DFT results

* wurtzite CdO(10-10) slab, 6.3 Å slab: DFT-PBEsol E<sub>surf</sub> 0.75 J m⁻² [experiment: CdO (Fm-3m): mean surface energy = 0.5 J/m² (rough surface enthalpy from heat of dissolution of powder, heat of solution calorimetry)]
* TiO2-II (space group Pbcn), (010) surface, 8.1 Å film: SevenNet-0 (machine-learned potential) E<sub>surf</sub> 0.71 J m⁻² [experiment: TiO2 (rutile, P42/mnm): mean surface energy = 2.2 J/m² (anhydrous surface)]